Calculated properties

Si on Ir's site at the coherent twin boundary on (111) in Ir (iridium) (Fm-3m) was studied in r2SCAN, where its QTAIM charge of Si in the site adjacent to the fault plane equals 0.98 e, its nearest-neighbour distance of Si at the site closest to the fault plane equals 2.692 Å, its Bader charge of Si far from the fault equals 1.00 e, its shortest bond length of Si in the bulk-like region away from the fault equals 2.69 Å and its ΔV_rel at a site remote from the fault plane equals -1.8 Å³.